Relaxed structures from a DFT study of one Kr atom in amorphous InGaZnO4

They can include metastable forms, forms that only their symmetry keeps from distorting, and reference structures, such as a clean host or a free molecule. Many lattices were held, and may come from another functional. Learned potentials proposed many of the starting structures, and made any amorphous part.

A cell of the film with one added Kr (15 Ga, 15 In, 1 Kr, 60 O and 15 Zn atoms), relaxed in r2SCAN+rVV10:
106
Lattice="10.7623 0.0658 0.0979 0.0632 10.8061 0.1781 0.0955 0.1814 10.9394" pbc="T T T"
O 2.764 0.22 0.217
In 9.969 2.125 0.279
In 1.704 4.835 0.317
O 7.874 8.442 0.432
O 0.367 9.262 0.588
O 8.575 0.54 0.704
O 3.282 2.69 0.729
In 6.37 4.5 0.744
O 5.993 2.279 0.901
Ga 4.299 1.067 1.072
Ga 9.549 5.287 1.101
O 0.176 6.483 1.052
In 3.821 6.971 1.167
O 5.535 10.436 1.32
O 10.634 3.769 1.47
O 0.184 1.008 1.84
O 2.899 5.152 2.014
O 5.807 6.233 1.985
Zn 7.398 7.423 1.97
In 1.814 10.284 2.128
O 7.777 3.78 2.329
O 2.714 8.347 2.339
O 8.861 6.239 2.613
Ga 6.571 2.412 2.694
Zn 3.301 2.992 2.696
O 3.512 0.937 2.789
In 9.134 10.7 2.819
Zn 10.655 7.459 2.863
O 7.65 9.035 3.134
Zn 6.098 10.2 3.147
In 0.114 2.485 3.372
O 5.116 3.38 3.399
O 7.228 0.938 3.511
Zn 5.297 5.517 3.674
Ga 8.35 4.902 3.798
Zn 2.188 5.184 3.861
O 10.109 9.056 3.878
O 1.92 3.256 4.109
O 1.022 6.66 4.232
Zn 2.802 7.916 4.207
O 1.618 10.43 4.205
O 4.797 9.649 4.309
O 9.828 0.932 4.398
O 9.817 4.061 4.472
O 3.782 6.166 4.615
Ga 3.381 10.787 4.676
O 6.811 4.912 4.825
Ga 8.233 8.507 4.832
Zn 5.456 3.368 5.335
O 8.928 6.795 5.274
Zn 8.069 1.054 5.425
O 6.542 7.812 5.424
Ga 10.85 10.2 5.371
Ga 10.698 6.787 5.813
O 3.115 8.937 5.83
O 3.563 1.143 5.852
Ga 5.085 8.828 5.999
Zn 2.421 2.673 6.065
O 8.693 9.844 6.096
O 6.605 2.172 6.271
Zn 9.922 3.957 6.392
O 0.408 8.338 6.436
O 4.002 3.718 6.55
Zn 4.058 5.722 6.493
In 7.208 6.159 6.513
O 9.033 2.195 6.768
O 5.981 10.197 6.916
O 0.567 10.763 6.985
O 0.891 3.136 7.177
O 10.573 5.662 7.23
In 5.068 1.184 7.336
O 2.388 5.946 7.471
O 4.585 7.663 7.473
In 2.48 7.978 7.525
O 8.284 4.679 7.597
O 5.659 5.332 7.678
Ga 7.695 2.949 7.86
In 7.659 9.597 7.992
In 10.457 1.526 8.079
Ga 10.669 9.267 8.114
Ga 1.208 4.723 8.216
O 7.553 7.464 8.303
O 3.711 1.893 8.735
In 4.536 3.882 8.757
O 6.24 2.569 8.902
In 9.184 6.034 9.007
O 1.5 9.038 9.014
O 9.457 10.401 8.951
In 5.618 6.892 9.132
Kr 4.066 9.924 9.126
O 10.17 7.827 9.406
O 8.901 2.452 9.471
O 2.476 4.021 9.501
O 6.806 10.622 9.627
O 0.829 1.524 9.79
O 0.117 4.959 9.768
Ga 2.569 2.188 10.123
Zn 1.527 10.498 10.208
Zn 7.226 1.519 10.348
O 5.023 5.246 10.355
O 2.495 6.941 10.514
Ga 0.838 7.802 10.551
O 8.245 5.44 10.845
O 5.283 8.069 10.793
Zn 9.352 9.818 10.847
Ga 6.402 9.509 11.027

A cell of the film with one added Kr (15 Ga, 15 In, 1 Kr, 60 O and 15 Zn atoms), relaxed in r2SCAN+rVV10:
106
Lattice="11.1948 -0.2622 -0.1347 -0.2633 10.8024 -0.077 -0.1299 -0.0784 10.6733" pbc="T T T"
O 1.079 4.059 0.025
O 4.959 0.601 0.08
O 10.203 1.788 0.138
O 9.468 7.514 0.121
O -0.015 9.859 0.093
O 7.863 10.192 0.117
O 7.11 2.725 0.341
O 3.834 3.084 0.339
O 3.731 6.391 0.311
Zn 8.411 1.264 0.722
Ga 0.085 7.421 0.668
Ga 3.165 8.16 0.698
Zn 6.329 9.01 0.711
Zn 2.701 4.803 0.833
Ga 5.476 6.145 0.827
Zn 8.224 6.258 0.755
Zn 0.354 0.873 0.973
In 10.477 3.865 1.104
In 3.28 1.157 1.408
O 1.607 7.912 1.591
O 4.653 8.687 1.628
O 6.782 7.28 1.728
O 5.593 4.651 1.828
O 8.561 4.775 1.898
O 10.949 5.902 1.919
Ga 7.189 3.52 2.06
O 1.308 1.5 2.501
O 8.601 2.066 2.52
O 2.846 10.281 2.568
O 2.548 4.8 2.799
O 10.339 10.259 2.887
O 11.044 3.315 3.042
Kr 7.306 10.244 3.002
Zn 10.369 1.394 3.233
O 3.536 2.377 3.298
Ga 1.686 3.162 3.401
In 1.484 6.665 3.354
Ga 4.142 9.107 3.389
Zn 1.117 10.265 3.41
O 6.229 2.79 3.487
Zn 9.632 5.604 3.471
In 4.658 4.23 3.637
Ga 6.91 7.174 3.587
O 8.746 7.423 3.87
Ga 9.891 8.897 4.047
O 3.14 7.718 4.178
O 0.42 8.477 4.282
O 6.269 5.659 4.41
O 4.802 10.571 4.382
O 5.696 8.235 4.484
Ga 3.899 1.121 4.592
In 7.886 2.366 4.621
O 8.874 4.402 4.833
O 0.481 5.767 5.006
O 9.901 1.765 5.158
Zn 10.639 3.635 5.239
O 2.304 0.139 5.252
O 1.399 3.059 5.292
O 3.726 4.82 5.42
O 9.512 9.678 5.735
In 4.289 6.915 5.794
O 7.597 0.634 5.919
Zn 0.493 7.525 6.028
In 5.985 9.796 5.963
In 7.437 5.258 6.103
O 4.17 1.96 6.186
O 6.764 3.231 6.31
In 1.772 4.809 6.496
Ga 2.51 9.698 6.486
Ga 9.627 0.615 6.583
In 2.068 1.75 6.794
O 9.981 6.93 6.767
O 4.152 8.918 6.82
O 2.376 6.707 6.972
Ga 8.995 8.41 6.99
In 4.731 3.79 7.067
O 7.15 8.319 7.058
O 5.457 5.834 7.199
O 1.023 8.975 7.346
Ga 6.972 1.745 7.46
O -0.154 4.255 7.501
O 0.176 1.164 7.785
O 6.155 0.142 8.025
O 2.925 0.185 7.991
O 8.77 1.619 8.004
O 2.719 3.495 7.959
O 8.019 5.548 8.036
In 10.098 5.619 8.403
Zn 6.39 6.917 8.518
O 9.163 9.504 8.496
Zn 1.902 7.482 8.613
O 5.889 2.911 8.694
Zn 7.196 9.769 8.751
In 10.465 2.538 8.879
In 4.263 10.034 8.974
In 0.859 10.359 8.979
Zn 7.429 4.141 9.43
O 5.76 8.555 9.517
O 0.424 6.818 9.631
Zn 2.2 2.85 9.7
O 2.647 8.889 9.759
O 9.399 4.189 9.859
O 6.569 5.774 10.163
Ga 9.286 9.202 10.331
O 1.781 1.074 10.384
Ga 5.282 2.282 10.351

A cell of the film with one added Kr (15 Ga, 15 In, 1 Kr, 60 O and 15 Zn atoms), relaxed in r2SCAN+rVV10:
106
Lattice="11.1948 -0.2622 -0.1347 -0.2633 10.8024 -0.077 -0.1299 -0.0784 10.6733" pbc="T T T"
O 5.066 0.583 0.048
O 1.145 3.963 0.026
O -0.089 10.03 0.012
O 10.212 1.85 0.156
O 7.879 10.253 0.217
O 3.923 3.077 0.321
O 3.75 6.345 0.285
O 9.509 7.643 0.299
O 7.142 2.791 0.368
Ga 0.12 7.421 0.63
Ga 3.159 8.089 0.633
Zn 6.31 9.019 0.746
Ga 9.486 9.443 0.682
Zn 8.433 1.34 0.764
Zn 2.745 4.744 0.832
Ga 5.514 6.149 0.785
Zn 8.283 6.297 0.804
Zn 0.471 1.02 0.911
In 10.514 3.908 1.057
In 3.451 1.124 1.347
O 1.609 8.042 1.579
O 4.562 8.71 1.611
O 6.778 7.317 1.704
O 5.606 4.727 1.879
O 8.613 4.797 1.938
O -0.133 6.134 1.973
Ga 7.198 3.601 2.092
O 9.647 9.989 2.458
O 8.569 2.073 2.589
Kr 6.536 0.141 2.775
O 0.959 1.227 2.773
O 2.527 4.783 2.79
O 3.046 10.508 2.813
O 11.016 3.325 2.99
Zn 10.278 1.327 3.234
O 3.389 2.357 3.186
In 1.532 6.68 3.294
Ga 1.594 3.129 3.421
O 6.212 2.91 3.521
Ga 4.208 9.046 3.455
Zn 1.156 10.251 3.477
In 4.576 4.232 3.634
Zn 9.815 5.447 3.56
Ga 6.922 7.184 3.563
O 8.76 7.217 3.813
Ga 9.758 8.776 3.844
O 0.376 8.584 4.082
O 3.219 7.644 4.192
O 5.908 8.544 4.235
Ga 3.676 1.006 4.489
O 6.083 5.84 4.519
In 7.854 2.332 4.656
O 8.854 4.32 4.904
O 0.426 5.899 4.917
O 4.283 10.276 5.016
O 9.871 1.592 5.178
O 2.083 0.188 5.315
O 1.282 3.085 5.293
Zn 10.522 3.438 5.436
O 3.659 4.802 5.416
O 9.399 9.604 5.445
O 7.515 0.593 5.897
In 4.263 6.826 5.897
Zn 0.542 7.686 5.934
O 4.042 2.035 5.974
In 7.36 5.258 6.091
In 6.053 9.667 6.068
O 6.69 3.208 6.282
In 1.699 4.832 6.42
Ga 2.788 9.8 6.419
Ga 9.503 0.441 6.649
In 2.035 1.76 6.792
O 10.114 7.042 6.806
Ga 8.971 8.422 6.827
O 2.319 6.685 6.93
O 7.174 8.013 6.86
In 4.682 3.727 7.039
O 4.245 8.713 7.035
O 1.201 9.061 7.24
O 5.423 5.736 7.293
Ga 6.957 1.729 7.449
O -0.159 4.272 7.478
O 0.255 1.228 7.892
O 8.764 1.794 7.899
O 2.701 3.503 7.927
O 3.077 0.227 7.984
O 8.06 5.511 7.988
O 9.092 9.872 7.995
O 6.278 0.085 8.089
In 10.121 5.661 8.35
Zn 6.46 6.906 8.501
Zn 1.888 7.559 8.521
O 5.909 2.889 8.671
In 10.457 2.552 8.864
Zn 7.432 9.857 8.945
In 0.9 10.368 8.933
In 4.364 9.957 8.972
Zn 7.477 4.149 9.387
O 5.945 8.565 9.524
O 0.451 6.846 9.602
Zn 2.285 2.822 9.662
O 2.674 8.893 9.736
O 9.454 4.252 9.842
O 6.656 5.771 10.173
Ga 5.36 2.275 10.32
O 1.925 1.045 10.442

A cell of the film with one added Kr (15 Ga, 15 In, 1 Kr, 60 O and 15 Zn atoms), relaxed in r2SCAN+rVV10:
106
Lattice="11.1948 -0.2622 -0.1347 -0.2633 10.8024 -0.077 -0.1299 -0.0784 10.6733" pbc="T T T"
O 1.086 4.224 -0.004
O 7.973 10.035 0.125
O 3.948 6.234 0.18
O 10.244 1.746 0.313
In 3.177 0.125 0.388
O 7.032 2.303 0.473
Zn 8.341 5.665 0.537
Zn 6.107 9.439 0.5
Ga 3.457 7.952 0.631
Ga 5.679 5.877 0.659
Ga -0.032 7.579 0.709
Zn 8.47 1.071 0.878
Zn 2.293 5.395 0.852
Zn 11.024 -0.017 0.953
Ga 8.576 8.456 0.973
In 10.537 3.869 1.183
O 1.826 7.506 1.336
O 10.423 8.854 1.371
O 6.991 7.012 1.517
O 5.532 4.337 1.627
O 4.838 8.598 1.661
Kr 1.779 2.064 1.801
O 8.552 4.456 2.03
O 10.857 5.99 1.957
Ga 7.084 3.267 2.052
O 2.83 10.227 2.309
O 8.512 1.806 2.744
O 2.586 5.201 2.818
O 8.231 8.826 2.781
O 11.078 0.048 2.977
O 0.041 3.692 3.257
In 1.496 7.02 3.348
Ga 4.231 9.305 3.296
Ga 7.05 7.346 3.409
Ga 9.955 9.236 3.399
Zn 10.388 1.733 3.498
In 4.613 4.516 3.51
O 6.047 2.716 3.624
Zn 1.409 10.383 3.616
Zn 9.918 5.381 3.665
O 3.332 2.844 3.785
Ga 1.761 3.961 4.026
O 6.159 5.768 4.133
O 0.352 8.665 4.127
O 5.196 -0.018 4.283
O 3.095 8.118 4.251
O 5.758 8.347 4.347
Ga 4.564 1.673 4.46
O 8.526 6.883 4.61
In 7.884 2.435 4.67
O 9.026 4.213 4.939
O 0.627 5.904 4.941
O 9.4 9.608 5.191
O 2.42 0.389 5.288
O 10.02 1.704 5.433
O 3.61 5.026 5.42
O 1.276 3.319 5.706
In 4.274 7.062 5.69
In 7.443 5.378 5.817
In 6.127 9.851 5.782
O 7.61 0.753 5.894
Zn 0.567 7.754 5.944
Zn 10.482 3.493 6.003
Ga 8.896 8.045 6.056
O 4.517 2.042 6.273
O 6.764 3.39 6.277
Ga 9.4 0.274 6.356
Ga 2.662 9.95 6.443
O 4.287 9.067 6.654
In 2.466 1.966 6.836
In 1.727 5.11 6.808
O 5.587 6.049 7.005
O 2.392 7.021 7.015
O 10.243 7.282 6.956
O 7.397 8.557 6.971
In 4.834 4.044 7.056
O 1.103 9.253 7.18
Ga 6.881 1.829 7.454
O -0.144 4.588 7.779
O 8.111 5.641 7.784
O 6.481 0.095 8.02
O 2.952 3.832 7.989
O 9.466 10.481 7.99
O 3.097 0.256 8.076
O 8.535 2.4 8.139
O 0.883 1.93 8.419
Zn 6.626 6.855 8.48
In 0.355 10.659 8.501
In 10.012 5.976 8.573
Zn 1.797 7.896 8.618
In 4.58 9.813 8.646
O 5.815 2.873 8.681
Zn 7.685 9.704 8.698
In 10.381 2.664 9.026
Zn 7.603 3.998 8.955
O 6.065 8.453 9.4
Zn 2.217 3.114 9.628
O 0.457 7.088 9.681
O 3.029 8.884 9.802
O 6.642 5.42 9.936
O 9.424 4.349 10.003
Ga 5.334 1.963 10.233
O 9.134 7.126 10.437
O 3.54 2.087 10.515
O 0.81 10.466 10.461
O 5.142 0.079 10.593

A cell of the film with one added Kr (15 Ga, 15 In, 1 Kr, 60 O and 15 Zn atoms), relaxed in r2SCAN+rVV10:
106
Lattice="11.1948 -0.2622 -0.1347 -0.2633 10.8024 -0.077 -0.1299 -0.0784 10.6733" pbc="T T T"
O 5.561 0.42 -0.062
O 2.172 10.221 0.016
O 3.893 2.504 0.109
O 10.83 9.313 0.068
O 10.038 2.056 0.201
O 7.904 10.245 0.199
O 7.149 2.749 0.342
Ga 3.093 8.442 0.443
Ga -0.02 7.462 0.535
Ga 5.327 6.198 0.645
O 3.565 6.597 0.601
Zn 6.266 9.193 0.649
Zn 8.107 6.136 0.677
Ga 9.109 8.988 0.656
Zn 2.248 5.261 0.847
Zn 8.43 1.271 0.865
In 3.845 0.609 1.126
In 10.355 3.953 1.114
Kr 1.33 1.859 1.385
O 1.531 8.108 1.522
O 4.497 9.235 1.493
O 5.29 4.651 1.586
O 6.584 7.303 1.579
Zn 0.956 10.041 1.589
O 10.973 5.941 1.811
Ga 6.879 3.727 1.877
O 8.43 4.766 2.045
O 8.824 8.42 2.391
O 8.598 1.492 2.77
O 2.457 5.09 2.787
O 2.761 10.638 2.853
O -0.296 10.757 2.986
O -0.118 3.52 3.151
O 6.01 2.85 3.254
In 1.495 6.936 3.329
Ga 6.967 7.223 3.418
Ga 4.284 9.339 3.376
Zn 10.384 1.459 3.463
O 3.102 2.661 3.548
In 4.455 4.366 3.512
Ga 9.907 9.113 3.645
Zn 9.924 5.198 3.746
Ga 1.561 3.815 3.923
O 3.212 7.971 4.084
Zn 1.238 10.31 4.132
O 5.968 5.794 4.216
O 5.915 8.547 4.165
O 0.352 8.545 4.3
O 5.18 0.086 4.367
In 7.614 2.272 4.387
Ga 3.838 1.321 4.578
O 8.44 6.796 4.587
O 0.533 5.722 4.779
O 8.923 3.961 4.899
O 9.212 9.515 5.274
O 10.532 1.279 5.403
O 3.538 4.96 5.375
O 2.434 0.302 5.588
O 1.268 3.216 5.681
In 4.251 6.999 5.657
O 7.728 0.729 5.781
In 7.382 5.215 5.786
In 6.131 9.905 5.809
Zn 10.325 3.127 6
O 6.622 3.25 6.093
Zn 0.564 7.844 6.102
Ga 8.751 7.931 6.104
O 4.194 2.126 6.2
Ga 9.484 0.311 6.511
O 4.321 9.018 6.645
In 1.624 5.026 6.66
O 2.24 6.981 6.769
Ga 2.723 9.923 6.848
O 10.175 7.193 6.906
In 4.728 3.975 6.981
O 5.477 5.97 7.024
O 7.239 8.437 6.958
In 2.281 1.934 7.088
Ga 7.102 1.886 7.341
O 10.982 4.221 7.533
O 1.127 9.275 7.529
O 8.955 2.102 7.609
O 8 5.595 7.754
O 6.564 0.184 7.945
O 2.865 3.866 8.057
O 9.526 10.242 8.064
O 3.352 0.367 8.236
Zn 6.505 6.964 8.37
In 9.973 5.89 8.486
O 6.011 2.972 8.568
Zn 1.956 7.631 8.562
Zn 7.736 9.757 8.701
O 0.922 1.712 8.753
In 4.71 9.927 8.809
In 10.4 2.718 9.012
In 0.338 10.44 9.119
Zn 7.432 4.234 9.214
O 3.516 8.305 9.358
O 6.283 8.586 9.434
O 0.544 6.883 9.589
Zn 2.279 3.095 9.745
O 9.271 4.459 9.901
O 6.44 5.727 10.026
Ga 5.469 2.152 10.14
O 9.182 7.228 10.466
O 0.878 4.151 10.596

A cell of the film (15 Ga, 15 In, 60 O and 15 Zn atoms), relaxed in r2SCAN+rVV10:
105
Lattice="11.1948 -0.2622 -0.1347 -0.2633 10.8024 -0.077 -0.1299 -0.0784 10.6733" pbc="T T T"
O 1.799 0.955 0.006
O 5.117 0.682 0.136
O 7.873 10.149 0.15
O 10.193 1.805 0.197
O 3.773 3.041 0.19
O -0.231 9.688 0.206
O 7.209 2.713 0.337
O 3.782 6.34 0.373
Ga 0.161 7.546 0.577
Ga 9.242 9.01 0.618
Zn 2.672 4.74 0.69
Zn 8.307 6.087 0.748
Ga 3.269 8.115 0.663
Zn 6.371 8.948 0.713
Zn 8.42 1.205 0.756
Ga 5.537 6.008 0.753
In 10.576 3.944 1.068
Zn 0.252 0.812 1.157
In 3.417 1.16 1.302
O 1.68 8.087 1.568
O 4.679 8.856 1.6
O 5.606 4.476 1.697
O 6.764 7.155 1.699
O -0.169 6.222 1.959
Ga 7.233 3.451 2.076
O 8.659 4.701 2.058
O 8.886 8.612 2.371
O 8.537 1.853 2.645
O 0.278 3.079 2.708
O 2.597 4.968 2.716
O 3.02 10.598 2.778
O 0.007 0.144 3.004
O 3.263 2.42 3.197
In 1.531 6.803 3.277
Zn 10.327 1.544 3.437
O 6.137 2.731 3.432
Ga 4.378 9.215 3.393
Ga 6.951 7.137 3.548
Ga 1.764 3.54 3.638
In 4.637 4.236 3.571
Ga 9.988 9.252 3.633
Zn 1.427 10.05 3.631
Zn 9.799 5.503 3.714
O 3.179 7.924 4.111
O 0.352 8.547 4.201
O 6.072 5.656 4.3
O 5.274 -0.093 4.444
Ga 3.896 1.103 4.431
O 5.836 8.33 4.405
In 7.742 2.203 4.623
O 8.475 6.901 4.639
O 8.892 4.103 4.834
O 0.428 5.832 4.814
O 9.956 1.583 5.32
O 3.574 4.906 5.334
O 9.31 9.641 5.295
O 2.388 0.169 5.368
O 1.223 3.186 5.385
In 4.238 6.969 5.705
Zn 10.378 3.39 5.846
O 4.126 2.164 5.918
In 7.41 5.214 5.912
O 7.58 0.632 5.985
Zn 0.557 7.741 5.997
In 6.014 9.808 6.014
Ga 8.826 8.075 6.159
O 6.663 3.222 6.259
In 1.659 4.953 6.545
Ga 9.396 0.404 6.638
Ga 2.648 9.91 6.746
In 2.214 1.878 6.793
O 2.256 6.903 6.831
O 4.22 8.945 6.811
O 10.189 7.188 6.914
In 4.696 3.894 7.006
O 5.456 5.92 7.087
O 7.276 8.411 7.072
Ga 6.98 1.829 7.533
O 1.082 9.231 7.454
O -0.193 4.493 7.6
O 8.809 1.995 7.859
O 2.769 3.662 7.94
O 8.042 5.566 7.85
O 6.381 0.155 8.145
O 3.219 0.425 8.107
O 9.42 10.134 8.065
O 0.633 1.622 8.206
Zn 6.475 6.929 8.443
In 10.026 5.899 8.524
Zn 1.93 7.672 8.562
O 5.885 3 8.683
Zn 7.579 9.713 8.745
In 10.438 2.706 8.967
In 0.282 10.46 8.984
In 4.464 10.081 9.06
Zn 7.484 4.167 9.265
O 5.965 8.55 9.485
Zn 2.096 2.596 9.593
O 0.59 6.825 9.626
O 2.897 8.85 9.732
O 9.371 4.351 9.918
O 6.632 5.73 10.091
Ga 5.35 2.387 10.363
O 0.942 3.918 10.544
O 9.316 7.234 10.502

A cell of the film with one added Kr (15 Ga, 15 In, 1 Kr, 60 O and 15 Zn atoms), relaxed in r2SCAN+rVV10:
106
Lattice="10.9036 -0.0112 -0.0265 -0.0124 10.6995 -0.1014 -0.0265 -0.0996 10.9544" pbc="T T T"
Ga 9.598 4.31 -0.011
O 0.353 5.109 -0.008
Ga 3.75 9.645 0.114
O 2.237 10.67 0.132
O 5.283 -0.006 0.15
O 3.071 5.572 0.245
O 1.396 7.86 0.444
O 0.554 2.138 0.484
Ga 10.781 6.79 0.492
Zn 4.753 1.782 0.658
O 5.777 6.757 0.734
Zn 1.847 3.918 0.805
In 6.495 4.649 1.249
O 7.737 8.727 1.202
O 8.179 0.649 1.434
O 10.761 9.957 1.558
In 9.788 1.848 1.654
O 9.154 3.839 1.717
O 4.146 8.788 1.706
In 3.821 6.662 1.911
O 5.9 2.683 1.98
In 1.728 0.984 2.096
O 10.127 7.082 2.163
Zn 6.232 8.233 2.275
Zn 8.991 9.65 2.316
O 3.9 1.044 2.518
O 2.166 3.155 2.566
In 0.988 8.351 2.649
Zn 6.824 1.214 2.713
O 4.615 4.899 2.65
O 7.254 5.595 2.913
O 2.144 6.687 3.071
Ga 4.195 10.04 3.117
O 2.148 9.988 3.214
In 9.273 5.486 3.277
O 6.183 10.183 3.289
O 10.845 1.537 3.405
In 4.116 2.973 3.401
O 5.209 7.362 3.697
Ga 5.773 5.5 4.027
Zn 1.095 3.12 4.19
O 9.141 9.84 4.268
O 8.011 1.631 4.386
O 0.083 4.836 4.378
O 5.571 3.685 4.765
Zn 1.591 6.164 4.825
O 8.903 6.941 4.785
O 0.765 8.078 4.924
O 4.125 9.651 4.93
Ga 9.864 0.985 5.001
O 2.624 2.022 5.13
Zn 1.952 9.709 5.135
O 8.374 4.35 5.209
In 7.186 10.445 5.221
Ga 9.872 8.38 5.26
Ga 7.116 2.929 5.439
Ga 5.015 8.023 5.484
Zn 4.058 0.846 5.793
O 5.792 6.108 5.824
O 0.364 0.045 5.931
O 10.735 2.531 5.892
Ga 10.065 4.248 5.905
O 2.389 4.825 6.006
Zn 7.735 6.116 6.036
O 5.886 1.283 6.151
O 6.671 8.679 6.154
Ga 1.467 1.472 6.59
O 8.818 0.563 6.723
O 3.613 7.54 6.658
O 2.695 0.006 6.942
In 4.178 5.399 6.989
O 9.591 8.471 7.109
O 7.329 3.178 7.341
O 10.741 5.066 7.386
Ga 1.5 4.301 7.617
Zn 10.296 10.199 7.574
Zn 7.694 8.207 7.743
O 4.417 3.236 7.844
Ga 5.837 2.122 7.878
O 8.244 6.272 7.904
In 2.403 8.859 7.87
O 1.443 2.509 8.144
Kr 5.036 9.985 8.137
Zn 10.203 6.829 8.169
In 8.716 1.662 8.491
O 2.651 5.262 8.69
O 5.4 5.735 8.712
O 1.093 7.472 8.69
O 0.962 10.333 8.763
In 7.306 4.703 8.918
O 6.8 1.197 9.147
O 9.068 3.426 9.418
O 6.999 8.361 9.558
O 9.259 -0.084 9.687
Zn 1.729 1.437 9.845
In 4.144 4.146 9.777
O 3.556 8.153 9.768
Zn 5.322 7.252 9.868
Ga 2.243 6.684 9.964
O 9.75 7.669 10.21
O 6.092 3.661 10.373
In 0.132 9.538 10.49
In 7.282 10.37 10.512
O 3.188 2.563 10.761
Ga 7.978 7.374 10.844
O 8.161 5.534 10.866

A cell of the film with one added Kr (15 Ga, 15 In, 1 Kr, 60 O and 15 Zn atoms), relaxed in r2SCAN+rVV10:
106
Lattice="10.9036 -0.0112 -0.0265 -0.0124 10.6995 -0.1014 -0.0265 -0.0996 10.9544" pbc="T T T"
Ga 10.29 3.685 -0.026
Ga 7.105 7.205 -0.015
O 3.854 2.958 0.097
O 0.341 5.242 0.128
Ga 3.786 9.801 0.224
O 5.386 0.028 0.311
O 2.255 0.144 0.293
O 0.228 2.054 0.294
Ga 10.124 6.742 0.254
O 1.051 7.867 0.345
O 3.045 5.932 0.429
O 5.722 6.2 0.685
In 7.179 4.343 1.141
O 7.526 8.561 1.175
O 10.606 10.044 1.505
O 8.01 0.416 1.584
O 9.233 3.654 1.569
Zn 1.698 4.993 1.591
In 9.654 1.543 1.769
O 6.129 2.614 1.783
O 4.208 8.861 1.786
In 4.049 6.772 2.088
O 9.95 7.126 2.087
In 1.662 0.979 2.15
In 4.069 3.013 2.227
O 1.923 3.224 2.345
Zn 8.952 9.336 2.3
In 0.91 8.233 2.468
Zn 6.274 8.601 2.59
O 3.737 1.074 2.842
Zn 6.681 1.153 2.834
O 2.033 6.487 2.902
O 4.302 4.901 2.966
O 7.314 5.234 2.954
O 1.991 9.887 3.126
In 9.309 5.484 3.338
Ga 3.998 10.042 3.328
O 10.866 1.548 3.433
O 5.976 10.257 3.588
O 5.516 7.233 3.663
Ga 5.787 5.254 4.002
Zn 1.168 3.12 4.162
O 9.033 9.794 4.234
O 8.067 1.587 4.395
O 0.111 4.783 4.419
O 5.702 3.46 4.674
O 8.742 7.002 4.67
Zn 1.598 6.124 4.801
O 0.669 7.946 4.753
O 3.78 8.915 4.762
Ga 9.828 0.954 5.004
Zn 1.855 9.556 5.071
Ga 9.82 8.36 5.181
O 2.437 2.197 5.272
O 8.475 4.359 5.275
In 7.132 10.457 5.421
Ga 7.266 2.904 5.463
Ga 5.104 7.885 5.524
Zn 4.259 2.474 5.605
O 5.747 5.985 5.782
O 0.281 -0.035 5.87
O 10.626 2.412 6.033
Ga 10.147 4.168 6.01
Zn 7.697 6.113 5.975
O 5.879 1.312 6.198
O 2.447 5.019 6.151
O 6.613 8.678 6.344
Ga 1.46 1.352 6.602
O 2.613 10.504 6.605
O 8.755 0.481 6.809
O 9.641 8.435 7.029
O 4.039 7.625 7.148
In 4.261 5.375 7.164
O 7.474 3.153 7.383
O 4.507 3.291 7.534
O 10.836 5.006 7.473
Zn 10.296 10.168 7.5
Ga 1.634 4.306 7.751
O 8.329 6.261 7.774
Ga 5.922 2.182 7.858
Zn 7.848 8.192 7.856
In 2.408 8.921 7.872
Zn 10.284 6.835 8.127
O 1.525 2.463 8.178
O 1.211 7.409 8.536
In 8.703 1.626 8.559
Kr 3.96 0.636 8.804
O 5.59 5.809 8.801
Zn 5.078 7.72 8.809
O 0.869 10.356 8.774
In 7.611 4.738 8.912
O 2.777 5.227 8.908
O 6.717 1.162 9.203
O 9.256 3.389 9.434
O 6.771 8.341 9.51
O 9.154 -0.073 9.759
Zn 1.484 1.388 9.847
O 3.479 8.38 9.814
O 9.622 7.809 9.869
Ga 2.144 6.817 10.046
O 6.386 3.64 10.226
In 4.442 4.683 10.247
In -0.035 9.482 10.441
In 7.292 10.178 10.565
Zn 5.54 1.855 10.875
O 8.327 5.723 10.862
